## orthorhombic Bi2Sn3In2 (Pnnm)
r²SCAN+rVV10 results
ratio of the second-largest to the largest principal plasma energy: 0.75
flat-surface solar absorptance: 17 %
daylight transmittance at a film thickness of 10 nm: 13 %
−Re(ε)/Im(ε) at a wavelength of 1550 nm: 0.54
spectral reflectance at 1550 nm: 85 %
difference in reflectivity between polarization directions at a wavelength of 1550 nm: 9 points